{"compound": "Cl substituting for Cu at the coincidence interface of Al-terminated θ-CuAl2(001) with Ti(0001)", "system": "ground-state site, 1 solute atom / 1.08 nm², 3:15 surface-cell match, in-plane rotation 15°, strain in Ti 0.1% and -3.6%", "method": "r2SCAN meta-GGA", "remark": "an idealized interface, with no sites tried inside the Ti; the partner has distorted; the host has moments that may be an artifact; the interface was relaxed in a higher electronic state", "solute-to-nearest-Ti distance for the Cl solute [Å]": 2.34, "solute-to-nearest-Al distance for the Cl solute [Å]": 2.71, "Hirshfeld spin moment of the Cl solute [μ_B]": 0.00, "Voronoi cell volume of the Cl solute [Å^3]": 18.9}